With hybrid DFT (HSE06), we obtain for H_i near the interfaces of the HfO$_{2}$/SiO$_{2}$/Si(110) stack (interface 1 (upper (110) face of Si, against SiO$_{2}$), 6.5 Å deep in Si, 2 bonded Si neighbours when charged +1, 1 when charged -1) (remark: one site in one model; this method missed its lab check) an E$_{t}$ − E$_{v}$ (+1/-1), Si of 0.78 eV, a thermodynamic transition level (+1/-1), energy below the conduction band minimum of Si of 0.34 eV, a thermodynamic transition level ε(+1/-1) relative to the valence band maximum of amorphous SiO$_{2}$ of 4.34 eV, a CTL (+1/-1) depth below the a-SiO$_{2}$ CBM of 3.13 eV, a thermodynamic transition level ε(+1/-1) relative to the valence band maximum of amorphous HfO$_{2}$ of 3.66 eV and a CTL (+1/-1) depth below the a-HfO$_{2}$ CBM of 1.90 eV.